Simulation summary

Within RPBE on r2SCAN geometries, beryllium replacing tungsten in tungsten disilicide (WSi₂) (space group I4/mmm) (rich limits from the elemental reference phases or the onset of spontaneous vacancy formation, neglecting secondary compound phases) (remark: not checked against measurements; may not be converged with the cell's size) is found to have a solution energy of Be under W-rich conditions, relative to bulk Be of 3.34 eV and a solution energy of Be under Si-rich conditions, relative to bulk Be of 2.43 eV. Within DFT (r2SCAN), an extra Co atom in silicon-rich hydrogenated amorphous silicon nitride (SiN:H) with 13% H (charge 0, mean over cells' lowest sites) (remark: not checked against measurements; the glass is a bond-switching model; the glass settled further in some cells) is found to have an incorporation energy with respect to bulk Co of 1.20 eV and a formation energy with μ_Co set to the energy of an isolated Co atom of -3.43 eV. amorphous SiOCN with 11% H and one added Ir atom (net charge +2, Fermi energy at midgap, cell average over ground-state sites) was studied in PBEsol on r2SCAN geometries (remark: not checked against measurements; the glass is a bond-switching model), where its incorporation energy with respect to bulk Ir equals 6.29 eV and its formation energy with μ_Ir set to the energy of an isolated Ir atom equals -2.09 eV. Within PBEsol on r2SCAN geometries, an extra Rh atom in amorphous sp²-bonded BN (charge -1, Fermi level at mid-gap, mean over cells' lowest sites) (remark: not checked against measurements; the glass is a bond-switching model; the glass settled further in some cells) is found to have an incorporation energy with respect to bulk Rh of 1.49 eV and a formation energy with μ_Rh set to the energy of an isolated Rh atom of -5.18 eV.